Computed values

Mo(110), with half a layer of O in threefold hollows (2×1), S atom (bonded to 2 H, and to Mo of the surface) of intact adsorbed H2S, coverage 0.89 per nm² by PBEsol ΔSCF on r2SCAN+rVV10 geometries (remark: not checked against measurements; at best metastable, as a reacted form is lower) → core-level S 2p3/2 binding-energy shift (relative to S bonded to 2 H in gaseous H2S, after adding the adsorbate-free surface's work function) -1.01 eV
Ru(0001)-(2×2) with 0.25 ML of O in hcp sites, S atom (in C6H5S; bonded to C, and to 2 Ru of the surface) of reacted PhSH (split into C6H5S (on O and Ru) and H (on Ru)), areal coverage of 0.99 per square nanometer by PBEsol ΔSCF on r2SCAN+rVV10 geometries (remark: not checked against measurements; other products may be lower) → core-level S 2p3/2 binding-energy shift (relative to S bonded to H and C in gaseous PhSH, after adding the adsorbate-free surface's work function) -1.82 eV
bare Co(0001), S atom (bonded to 3 Co of the surface) of reacted H2S (split into S (on Co) and 2 × H (on Co)), coverage 1.19 per nm² by RPBE ΔSCF on r2SCAN+rVV10 geometries (remark: not checked against measurements; other products may be lower) → core-level S 2p3/2 binding-energy shift (relative to S bonded to 2 H in gaseous H2S, after adding the adsorbate-free surface's work function) -4.43 eV
bare, unpassivated (-111) surface of the monoclinic polymorph of HfO2, S atom (bonded to 2 H, and to Hf of the surface; donating an H bond to O) of intact adsorbed H2S, areal coverage of 0.76 per square nanometer by r2SCAN ΔSCF on r2SCAN+rVV10 geometries (remark: not checked against measurements; at best metastable, as a reacted form is lower) → core-level S 2p3/2 binding-energy shift (relative to S bonded to 2 H in gaseous H2S) -1.37 eV, initial-state part of the S 2p3/2 shift (relative to S bonded to 2 H in gaseous H2S) 0.61 eV, final-state (screening) part of the S 2p3/2 shift (relative to S bonded to 2 H in gaseous H2S) -1.98 eV
bare NiAl (110) substrate, S atom (bonded to 2 C, and to Ni of the surface) of intact adsorbed thiophene, areal coverage of 1.08 per square nanometer by RPBE ΔSCF on r2SCAN+rVV10 geometries (remark: not checked against measurements) → core-level S 2p3/2 binding-energy shift (relative to S bonded to 2 C in gaseous thiophene, after adding the adsorbate-free surface's work function) -1.98 eV
bare, unpassivated (-111) surface of the monoclinic polymorph of ZrO2, S atom (in SH; bonded to H, and to Zr of the surface) of reacted H2S (split into SH (on Zr) and H (on O)), areal coverage of 0.75 per square nanometer by r2SCAN ΔSCF on r2SCAN+rVV10 geometries (remark: not checked against measurements; other products may be lower) → core-level S 2p3/2 binding-energy shift (relative to S bonded to 2 H in gaseous H2S) -3.59 eV, initial-state part of the S 2p3/2 shift (relative to S bonded to 2 H in gaseous H2S) -0.99 eV, final-state (screening) part of the S 2p3/2 shift (relative to S bonded to 2 H in gaseous H2S) -2.60 eV
Si(100)-(2×1) with the dangling bond of every dimer atom saturated by one Cl, S atom (bonded to 2 Si of the surface) of adsorbed atomic S, areal coverage of 0.85 per square nanometer by HSE06 ΔSCF on r2SCAN+rVV10 geometries (remark: not checked against measurements; a bond of the surface opens) → core-level S 2p3/2 binding-energy shift (relative to S bonded to 2 H in gaseous H2S) -2.71 eV
clean CoSi2(111) surface with Si–Co–Si trilayer termination, S atom (bonded to 2 O, and to Co of the surface) of intact adsorbed SO2, areal coverage of 0.91 per square nanometer by RPBE ΔSCF on r2SCAN+rVV10 geometries (remark: not checked against measurements) → core-level S 2p3/2 binding-energy shift (relative to S bonded to 2 O in gaseous SO2, after adding the adsorbate-free surface's work function) -4.52 eV
clean W(110), S atom (bonded to H and C, and to 2 W of the surface) of intact adsorbed EtSH, areal coverage of 0.88 per square nanometer by r2SCAN ΔSCF on r2SCAN+rVV10 geometries (remark: not checked against measurements; at best metastable, as a reacted form is lower) → core-level S 2p3/2 binding-energy shift (relative to S bonded to H and C in gaseous EtSH, after adding the adsorbate-free surface's work function) -0.15 eV, initial-state part of the S 2p3/2 shift (relative to S bonded to H and C in gaseous EtSH, after adding the adsorbate-free surface's work function) 3.17 eV, final-state (screening) part of the S 2p3/2 shift (relative to S bonded to H and C in gaseous EtSH, after adding the adsorbate-free surface's work function) -3.32 eV
Ir(111)-(2×2) with 0.25 ML of O in fcc sites, S atom (bonded to 3 Ir of the surface) of reacted COS (split into CO (on Ir) and S (on Ir)), areal coverage of 0.98 per square nanometer by r2SCAN ΔSCF on r2SCAN+rVV10 geometries (remark: not checked against measurements; other products may be lower) → core-level S 2p3/2 binding-energy shift (relative to S bonded to C in gaseous COS, after adding the adsorbate-free surface's work function) -2.95 eV, initial-state part of the S 2p3/2 shift (relative to S bonded to C in gaseous COS, after adding the adsorbate-free surface's work function) 1.53 eV, final-state (screening) part of the S 2p3/2 shift (relative to S bonded to C in gaseous COS, after adding the adsorbate-free surface's work function) -4.48 eV
bare GaN (10-10) substrate, S atom (in SH; bonded to H, and to Ga of the surface) of reacted H2S (split into SH (on Ga) and H (on N)), areal coverage of 1.01 per square nanometer by PBEsol ΔSCF on r2SCAN+rVV10 geometries (remark: not checked against measurements; other products may be lower) → core-level S 2p3/2 binding-energy shift (relative to S bonded to 2 H in gaseous H2S) -3.15 eV
clean (001)-oriented C54 TiSi2 surface, S atom (in SH; bonded to H, and to Si and Ti of the surface) of reacted H2S (split into SH (on Si and Ti) and H (on Si and Ti)), areal coverage of 0.64 per square nanometer by r2SCAN ΔSCF on r2SCAN+rVV10 geometries (remark: not checked against measurements; the thin slab distorts; the surface is metastable, as it has a lower form; other products may be lower) → core-level S 2p3/2 binding-energy shift (relative to S bonded to 2 H in gaseous H2S, after adding the adsorbate-free surface's work function) -3.91 eV, initial-state part of the S 2p3/2 shift (relative to S bonded to 2 H in gaseous H2S, after adding the adsorbate-free surface's work function) 0.04 eV, final-state (screening) part of the S 2p3/2 shift (relative to S bonded to 2 H in gaseous H2S, after adding the adsorbate-free surface's work function) -3.95 eV
hydroxylated MgO(111), with 13.1 bridging OH per nm², S atom (in CH3O3S; bonded to 3 O and C) of the adsorbed product of the step OH* + MeSO3H → O3SMe* + H2O, coverage 1.09 per nm² by r2SCAN ΔSCF on r2SCAN+rVV10 geometries (remark: not checked against measurements; the product may have lower forms) → core-level S 2p3/2 binding-energy shift (relative to S bonded to 3 O and C in gaseous MeSO3H) -3.18 eV, initial-state part of the S 2p3/2 shift (relative to S bonded to 3 O and C in gaseous MeSO3H) -1.99 eV, final-state (screening) part of the S 2p3/2 shift (relative to S bonded to 3 O and C in gaseous MeSO3H) -1.19 eV
adsorbate-free cubic-phase TaN(100) with structural distortion, S atom (in SH; bonded to H, and to 2 Ta of the surface) of reacted H2S (split into SH (on Ta) and H (on Ta)), areal coverage of 0.65 per square nanometer by r2SCAN ΔSCF on r2SCAN+rVV10 geometries (remark: not checked against measurements; the thin slab distorts; the surface is metastable, as it has a lower form; the slab is probably too thin, so it may be 0.4 eV off; other products may be lower) → core-level S 2p3/2 binding-energy shift (relative to S bonded to 2 H in gaseous H2S, after adding the adsorbate-free surface's work function) -4.32 eV, initial-state part of the S 2p3/2 shift (relative to S bonded to 2 H in gaseous H2S, after adding the adsorbate-free surface's work function) -0.75 eV, final-state (screening) part of the S 2p3/2 shift (relative to S bonded to 2 H in gaseous H2S, after adding the adsorbate-free surface's work function) -3.57 eV
hydroxylated α-cristobalite SiO2(101) (single silanols, 4.9 OH/nm²), S atom (in Cl3HMoS; bonded to H and Mo) of the adsorbed product of the step O-MoCl4* + H2S → O-MoCl3(SH)* + HCl (earlier: MoCl5 binds at O-H and loses Cl as HCl), areal coverage of 0.61 per square nanometer by HSE06 ΔSCF on r2SCAN+rVV10 geometries (remark: not checked against measurements; the product may have lower forms) → core-level S 2p3/2 binding-energy shift (relative to S bonded to 2 H in gaseous H2S) -1.09 eV
bare RuAl (110) substrate, S atom (in FS; bonded to F, and to 2 Ru of the surface) of reacted SF4 (split into FS (on Ru), F (on Al) and 2 × F (on Al and Ru)), areal coverage of 1.00 per square nanometer by r2SCAN ΔSCF on r2SCAN+rVV10 geometries (remark: not checked against measurements; other products may be lower) → core-level S 2p3/2 binding-energy shift (relative to S bonded to 4 F in gaseous SF4, after adding the adsorbate-free surface's work function) -9.66 eV, initial-state part of the S 2p3/2 shift (relative to S bonded to 4 F in gaseous SF4, after adding the adsorbate-free surface's work function) -4.92 eV, final-state (screening) part of the S 2p3/2 shift (relative to S bonded to 4 F in gaseous SF4, after adding the adsorbate-free surface's work function) -4.74 eV